Calculated properties

SrCa2Cu3O6 in P2/m, F substituting for O (site 1 of 2), 1 in 12
functional: PBEsol
mean density of states in a window of roughly ±0.4 eV centred on E_F: 0.190 states/eV per atom

brookite TiO2 in Pbca, (010) surface, 13.8 Å film
functional: HSE06
electron affinity: 5.01 eV
experiment: TiO2 (rutile, P42/mnm): electron affinity 3.9 eV (approximate)

Al1 N3 Sc2 in #36, (100) slab, 16.0 Å thick film
functional: LDA
electron affinity: 2.14 eV

anatase hafnia in #141, (001) slab, 7.8 Å thick film
functional: PBEsol
γ_surf: 1.36 J/m²

Bi1 Sb1 Te3 in #12
functional: PBE+D3(BJ)
formation energy per atom: -0.18 eV/atom

Cd3 Mg3 S2 Se4 in #8
functional: PBE
harmonic mean of the directional hole effective masses: 0.427 m₀
mixing enthalpy with respect to P3m1 MgCdS2 and P3m1 MgCdSe2: 2.412 meV atom⁻¹

ordered Mg0.75Zn0.25O in #215
functional: rigid-ion Morse (force field)
volume per atom: 12.0 Å3/atom

Au2 Ni1 Pd2 Pt3 in #42
functional: PBE
calculated density: 16.57 g/cc
⟨d_NN⟩: 2.739 angstrom
lattice parameter along the a axis: 5.535 angstrom
lattice parameter b: 9.395 angstrom
c lattice constant: 9.638 angstrom
mean nearest-neighbour (NN) distance of platinum for a coordination number of 12: 2.813 angstrom

Ga1 In1 N1 Sb1 in #8, atomically thin sheet, layer number N = 1
functional: LDA
remark: doubtful
work function φ: 4.61 eV

Al1 In2 N8 Sc3 Y2 in #25
functional: r2SCAN
highest phonon frequency at q = 0 for the cell used in the calculation: 675.6 cm^-1

Br4 Cl2 Cs2 Pb1 Sn1 in #139
functional: PET-MAD-S 1.6 (machine-learned potential)
volume per atom: 38.9 Å3/atom

orthorhombic dimolybdenum carbide, (001) slab, 5.2 Å thick film
functional: revPBE
mean density of states in a window of roughly ±0.2 eV centred on E_F: 0.684 states/eV per atom

I1 P1 Zn2 in #160, atomically thin sheet, 3 monolayers
functional: PBE+D3(BJ)
harmonic mean of the directional hole effective masses: 0.180 m₀

orthorhombic tridymite (silicon dioxide) in #20, (110) slab, 13.0 Å thick film
functional: PBEsol
ionization potential (IP): 6.50 eV
experiment: SiO2 (amorphous): ionisation energy 9.4 eV

Ag3 In1 in #139
functional: PET-OMat-S (machine-learned potential)
formation energy per atom: -0.06 eV/atom

Hf1 S8 Sn1 Zr2 in #8, atomically thin sheet, 2 monolayers
functional: PET-OMat-S+D3(BJ) (machine-learned potential)
cleaving energy: 0.40 J/m²

Mo1 O1 S8 W2 in #65
functional: PBEsol
formation energy per atom: -0.11 eV/atom

C2 V1 W1 Zr1 in #160, (11-20) slab, 4.6 Å thick film
functional: SevenNet-l3i5 (machine-learned potential)
γ_surf: 3.06 J/m²

rock-salt sodium bromide
functional: vdW-DF-cx
bulk elastic modulus: 21 GPa
experiment: bulk modulus 19.9 GPa (rocksalt, 293 K)

AlGaCl6, sheet
functional: PBE0@PBE
theoretical largest energy gap near the Fermi level: 6.255 eV
theoretical gap between the highest occupied and lowest unoccupied levels: 6.255 eV

Ge1 Mn3 in #221, (111) slab, 6.2 Å thick film
functional: WC
net magnetic moment μ: 1.30 Bohr magnetons per atom

P (phosphorus), Sb_P defect in a sheet, 12.5% Sb-doped
functional: WC
remark: doubtful
electron affinity: 4.22 eV

hexagonal iron(II) telluride
functional: r2SCAN
net magnetic moment μ: 1.05 Bohr magnetons per atom

InTe in P63/mmc
functional: PBE+D3(BJ)
lattice parameter along the a axis: 4.314 angstrom
c lattice constant: 17.59 angstrom
calculated density: 5.680 g/cc
⟨d_NN⟩: 2.825 angstrom
average layer spacing d_avg: 8.794 angstrom
experiment: InTe (tetragonal, I4/mcm): density 6.29 g/cm³

W3MoSi8 in P2/m
functional: PBE
mean density of states in a window of roughly ±0.4 eV centred on E_F: 0.134 states/eV per atom

Hf2 N3 Ti1 in #71
functional: PBEsol
volume per atom: 10.7 Å3/atom

Mg1 Pb2 S2 Se1 in #12, v_Mg^0 defect, 30-atom supercell, elemental reference states
functional: PBEsol
remark: doubtful: it includes the strain energy of another functional's geometry
E_f: 3.52 eV

C in I41/amd, under -1% of biaxial strain in the (001) plane
functional: PBEsol
theoretical largest energy gap near the Fermi level: 3.895 eV
theoretical gap between the highest occupied and lowest unoccupied levels: 3.895 eV
experiment: unstrained C (diamond, Fd-3m): band gap 5.33 eV (indirect)

LuZrPtAu3 in Cm
functional: r2SCAN
mean density of states in a window of roughly ±0.4 eV centred on E_F: 0.325 states/eV per atom

ordered Hf0.25Ti0.75O2 in #8, v_O^0 defect (site 1 of 8), 36 atoms per supercell
functional: r2SCAN
remark: doubtful: the moment doesn't fit the electron count, so bands are partly filled on this k-mesh
M_tot per cell: 0.667 μ_B
largest atomic spin magnetic moment: 0.182 μ_B

C2 Ge3 Si3 Sn2 in #156
functional: PBE
volume per atom: 19.7 Å3/atom

ordered W0.5Mo0.5O3 in #26, atomically thin sheet, 3 monolayers
functional: PBE
remark: doubtful
ionization potential (IP): 8.62 eV